amorphous Si3N4 with 4.3 NH2 and 4.3 NH per nm², with adsorbed HfI4 (coverage 0.86 per nm², reacted: split into HfI3 (on N) and I (on Si), 1 Hf-I bond opened) was studied in RPBE-D3//r²SCAN+rVV10 (remark: not checked against measurements; one small patch, and a learned potential made the glass; the surface is metastable, as it has a lower form; other products may be lower), where its reactive adsorption energy from the gas (negative if exothermic) equals -2.11 eV.